DFT results

formula & case & method & remark & result \\
\hline
MeSO3H adsorbed on amorphous Si2N2O with 1.7 NH2, 3.4 OH and 3.4 NH per nm² & coverage 0.85 per nm², intact & r²SCAN+rVV10 & not checked against measurements; one small patch, and a learned potential made the glass; the surface is metastable, as it has a lower form; at best metastable, as a reacted form is lower in r2SCAN+rVV10 & adsorption energy (negative if bound) -1.15 eV \\
OH-terminated α-cristobalite SiO2(101) with 4.9 OH nm⁻² as single silanols & reaction O-H* + SiH3(NMe2) → O-SiH3* + HNMe2 (first ligand exchange), 1.63 nm² cell & HSE06-D3(BJ)//r²SCAN+rVV10 & - & calculated gap of the thin slab with its surface states (before the step) 7.75 eV; highest occupied level of the slab (before the step, relative to vacuum) -9.19 eV; lowest unoccupied level of the slab (before the step, relative to vacuum) -1.44 eV; calculated gap of the thin slab with its surface states (at the transition state) 6.74 eV; calculated gap of the thin slab with its surface states (after the step, with any gaseous product gone) 7.57 eV; highest occupied level of the slab (after the step, with any gaseous product gone, relative to vacuum) -8.87 eV \\